{"formula": "rhombohedral BaSr4", "sg": "#166", "xc": "GGA-PBEsol", "density of states within about 0.2 eV of the Fermi energy [states/eV per atom]": 1.230, "intraband plasma frequency ωp (isotropic average) [eV]": 2.143, "intraband plasma energy for polarisation parallel to the basal plane [eV]": 2.162, "ωp ∥ c [eV]": 2.105, "ρ0λ averaged over transport directions [10⁻¹⁶ Ω m²]": 33.84, "basal-plane resistivity scaling figure of merit (ρ0λ) [10⁻¹⁶ Ω m²]": 33.49}
{"formula": "monoclinic AuAgSb4", "sg": "#10", "xc": "optPBE-vdW", "density of states within about 0.2 eV of the Fermi energy [states/eV per atom]": 0.508}
{"formula": "NbCo2Cu", "sg": "Fm-3m", "case": "-1.5% biaxial strain in the (001) plane", "xc": "DFT-LDA", "density of states within about 0.2 eV of the Fermi energy [states/eV per atom]": 0.353, "⟨vF⟩ [10⁵ m/s]": 3.770, "strain energy per atom [meV atom⁻¹]": 0.217, "average in-plane stress (tensile positive) [GPa]": -0.041}
{"formula": "tetragonal CuAuSn", "sg": "#139", "case": "+1.5% biaxial strain in the (001) plane", "xc": "HSE", "density of states within about 0.2 eV of the Fermi energy [states/eV per atom]": 0.254, "average in-plane stress (tensile positive) [GPa]": 2.225}